Calculated properties

Crystal & Symmetry & System & Method & Remark & Result \\
\hline
C$_5$H$_5$N$_3$Te & P$\bar{1}$ & - & r2SCAN+D3(BJ) & doubtful & hole mass (harmonic mean over directions) 2.703 m_e \\
Hf6SnBi2 & P-62m & P-62m order with 50% unlike pairs & r²SCAN & - & density of states within about 0.4 eV of the Fermi level 0.524 states/eV per atom \\
InB3N2P2 & Pmm2 & +3% biaxial strain in the (010) plane & r2SCAN+rVV10 & - & longest distance from N to its first shell of neighbours 1.745 Å; strain normal to the (010) plane -0.650 % \\
Ag$_4$SrZn & P$\bar{6}$m2 & +2% isotropic strain within the (0001) plane & optB88-vdW & - & energy relative to the unstrained cell 4.647 meV/atom; mean in-plane stress, positive in tension 1.658 GPa \\
AuCo$_4$Sn$_5$ & P4/mmm & - & WC & doubtful: it includes the strain energy of another functional's geometry & formation energy 0.10 eV per atom \\
Al$_8$Eu$_2$Ge$_3$Rh$_2$Si & I4mm & 16 GPa & PBEsol & - & calculated band gap 0.00 eV \\
palmierite-type Ba$_3$Nb$_2$O$_8$ & - & -1% isotropic strain within the (0001) plane & revTPSS & - & electron effective mass 0.43 electron masses \\
AgAlMoPt & F$\bar{4}$3m & - & r²SCAN & - & density 11.23 g/cm³; mean distance to the nearest neighbour 2.734 Å; lattice constant a 6.315 Å; mean distance from the Mo site to its 8 nearest neighbours 2.734 Å \\
yttrium titanium tantalum oxide & P$\bar{3}$1c & - & vdW-DF-cx & - & electron effective mass 1.74 electron masses \\
CuInSn$_6$ & R$\bar{3}$ & - & SevenNet-l3i5 (machine-learned potential) & doubtful: it relaxed to a cell whose proportions differ from the given one's by over 8% & elastic constant C44 4.68 GPa; Poisson's ratio (Hill average) 0.442; longitudinal speed of sound in a polycrystal 2.663 km/s; transverse speed of sound in a polycrystal 0.861 km/s; elastic Debye temperature 98.00 K \\
NiScTi & Pnma & - & PBEsol & - & volume 16.3 Å³ per atom \\
BGa$_3$InP$_5$ & R3m & - & r²SCAN & - & hole mass (harmonic mean over directions) 0.279 m_e \\
Mg$_2$S$_2$Te$_3$Zn$_3$ & R3m & - & HSE06 & - & calculated band gap 1.63 eV \\
Pb$_3$Se$_4$ & C2/m & in the Sn$_3$Se$_4$ lattice & TM & - & calculated band gap 0.00 eV \\
AuOSY & Cmme & - & evGW0@PBEsol & - & calculated band gap 0.66 eV \\
Cu$_3$Ni$_4$W & I4/mmm & - & OFR2 & doubtful: it includes the strain energy of another functional's geometry & formation energy 0.03 eV per atom \\